Computed values

Within TPSS, BiInLa2O6 (#187) is found to have an electron band mass of 0.69 m_e.

Within DFT (PBEsol), GeHf2O8Si (#5) is found to have an electron band mass of 0.70 m_e.

Within vdW-DF-cx, B8N7Sb (#42) is found to have an electron band mass of 0.36 m_e.

Within r2SCAN meta-GGA, Ga2LuO6Y (#44) (keeping the LuYAl2O6 lattice) is found to have an electron band mass of 0.83 m_e.